First-principles data

1. bare (11-20)-oriented 4H-SiC, etch step ClF3(g) → ClF (near the surface, with no covalent bond to it) + 2 F (each on 1 Si) (ClF3 breaking its Cl-F bond), cell area 1.07 nm²: HSE06-D3(BJ)//r²SCAN+rVV10 (remark: not checked against measurements; its electronic state is in doubt) ΔE_rxn (separated reactants → product) -7.45 eV
2. HfO2 (Pca21), N on O's site next to Y on Hf's site, in its lowest form at each charge: DD-r²SCAN (remark: the supercell may bias an open shell's anisotropy; not checked against measurements) sensitivity of the defect formation energy to biaxial tensile strain in the (001) plane, charge state +1, electron chemical potential at the VBM -215 meV/%, rate of change of formation energy with axial tensile strain, stress applied along [100] only, charge +1, electron chemical potential at the valence band maximum -16 meV/%
3. Ir interstitial in a-Si4O5N2, charge state +3, EF at midgap, averaged over the lowest-energy site of each cell: HSE06 on r²SCAN geometries (remark: not checked against measurements; a learned potential made the glass) formation energy with μ_Ir set to the energy of an isolated Ir atom 2.10 eV
4. a shorted capacitor of tetragonal (P42/nmc) HfO2 (100) between Ta-ended TaN(111) electrodes, 8 cation planes thick, clamped to the polar phase's lattice, pseudocubic indices, fourfold axis in the plane along the polar phase's long axis, rock-salt TaN strained to fit the film, abrupt single-domain model: RPBE on r²SCAN+rVV10 geometries (remark: not checked against measurements; an electrode reconstructed) magnitude of the out-of-plane electric field in the film 0.1 MV/cm